Computed values

With DFT (PBEsol), we obtain for ordered Sn0.5Ge0.25Si0.25O2 in P2/m (under biaxial strain of -1% in the (001) plane) a volume of 10.3 Å³/atom.

Calculations on AlBNP in P-6m2 (under uniaxial strain of +2% in the [11-20] direction, other dimensions fixed) with HSE06@PBE yield a computed smallest direct gap of 0.867 eV.

With DFT (PBE), we obtain for ordered Ta1.5Nb1.5Sb in Pmm2 a volume of 18.6 Å³/atom.

With PBE+D4, we obtain for Al2As2GaP in Imm2 (at the lattice parameters of InAl2PAs2) a hole mass (harmonic mean over directions) of 0.172 m_e.

With DFT (PBE), we obtain for InGa3Al2P6 in Cm a computed band gap of 1.26 eV.

With DFT (r2SCAN), we obtain for Na2O5Si2 in Ccc2 (under biaxial strain of -0.5% in the (001) plane) an energy relative to the unstrained cell of 0.408 meV/atom and a mean in-plane stress, positive in tension of -0.871 GPa.

With mBJ, we obtain for As2SiO5 in Cmc21 a mean electron mass of 0.74 m_e.

With PET-MAD-S 1.6 (machine-learned potential), we obtain for PtPdSi in F-43m (-3% uniaxial strain along [001]) a volume of 15.2 Å³/atom.

With SevenNet-0 (machine-learned potential), we obtain for In3B2AlSb6 in C222 (remark: doubtful: it relaxed to a cell whose proportions differ from the given one's by over 8%) a lowest optical phonon at the zone centre (negative if imaginary) of 37.77 cm⁻¹.

Calculations on AlLa2O7Ta in Cmmm with DFT (PBE) yield a density of 6.155 g/cm³, a mean distance to the nearest neighbour of 2.127 Å, a lattice constant a of 7.749 Å, a lattice constant b of 10.97 Å, a lattice constant c of 3.795 Å and a mean distance from the Al site to its 8 nearest neighbours of 2.513 Å.

With DFT (PBEsol), we obtain for CoCuGeSi in Pmc2_1 (under uniaxial strain of -2.4% in the [010] direction) a lattice constant a of 3.452 Å, a lattice constant b of 5.593 Å, a lattice constant c of 5.305 Å, a density of 7.238 g/cm³, a mean distance to the nearest neighbour of 2.304 Å and a shortest distance from Ge to its first shell of neighbours of 2.331 Å.

Calculations on defect chalcopyrite Ga2S4Zn (under uniaxial strain of -0.5% in the [100] direction) with GLLB-SC yield a mean electron mass of 0.25 m_e.

With PW91, we obtain for CrO4Y in I4_1/a (under biaxial strain of -2% in the (001) plane) a net moment of 0.17 μB/atom.

Calculations on a 2D form of MoSSe with DFT (r2SCAN) (remark: without LO-TO splitting) yield a top optical phonon of 426 cm-1.

Calculations on AlB2-type B2W in P6/mmm with PET-OMAD-S (machine-learned potential) yield an elastic constant C44 of 130.3 GPa.

Calculations on As2Cu3K3 in R-3m with DFT (r2SCAN) yield a computed smallest direct gap of 1.478 eV.

Calculations on a 2D form of GeSSb2Te3 (ε = +1.6% along the shortest lattice translation, zero transverse strain) with hybrid DFT (HSE06) yield a computed band gap of 0.36 eV.

Calculations on RuNi3Si8 in Cmmm (+1% biaxial strain in the (001) plane, other dimensions held) with DFT (PBEsol) yield a computed band gap of 0.00 eV.

With DFT (PBEsol), we obtain for TiW2NbSi4 in Pmm2 an energy of formation of -0.31 eV/atom.

With DFT (PBEsol), we obtain for SnSiO4 in P21 a mean distance from the Sn site to its 4 nearest neighbours of 2.011 Å.

Calculations on AlN3Sc2 in P-3m1 with PBE0 yield a computed smallest direct gap of 3.796 eV.

With MACE-MPA-0 (machine-learned potential), we obtain for FeMnPt6 in I4/mmm a bulk modulus of 244 GPa.

Calculations on MgScAlO4 in R3m (+0.5% biaxial strain in the (0001) plane) with DFT (PBE) yield a lattice constant a of 3.285 Å, a lattice constant c of 24.96 Å, a density of 3.421 g/cm³, a mean distance to the nearest neighbour of 1.946 Å, a shortest distance from Al to its first shell of neighbours of 1.861 Å and a longest distance from Al to its first shell of neighbours of 1.897 Å.

With SCC-DFTB (tight binding), we obtain for open-framework Si (Si24) in Cmcm a lowest optical phonon at the zone centre (negative if imaginary) of 62.30 cm⁻¹.

Calculations on ordered Cs0.5Na0.5PbBr3 in P4/mmm (under 1 GPa pressure) with DFT (PBE) yield a computed smallest direct gap of 1.560 eV.

Calculations on CdS6Sn5 in Cmm2 with DFT-LDA yield a volume of 23.2 Å³/atom.

Calculations on C2HfTa2V in Amm2 (under 6 GPa pressure) with DFT-LDA yield a density of states within about 0.2 eV of the Fermi level of 0.486 states/eV per atom.

Calculations on Na2GeS3 in Cmc21 with rSCAN (remark: doubtful) yield a mean electron mass of 0.51 m_e.

With vdW-DF2, we obtain for Ba2CdB6O12 in R-3 (remark: doubtful: it includes the strain energy of another functional's geometry) an energy of formation of -2.86 eV/atom.

With DFT (PBE), we obtain for Hg2Cd in I4/mmm a density of 10.93 g/cm³, a lattice constant a of 3.137 Å, a lattice constant c of 15.86 Å and a mean distance from the Hg site to its 12 nearest neighbours of 3.355 Å. When it is measured, a = 3.966, c = 8.607 Å (MoSi2 type).

With GFN1-xTB (tight binding), we obtain for ordered In0.4Ga0.2Al0.4P in Cm (under biaxial strain of +1.5% in the (100) plane) a volume of 23.7 Å³/atom.

With Stillinger-Weber (force field), we obtain for ordered Cd0.125Zn0.875S0.75Te0.25 in P3m1 (remark: without LO-TO splitting) a top optical phonon of 446 cm-1.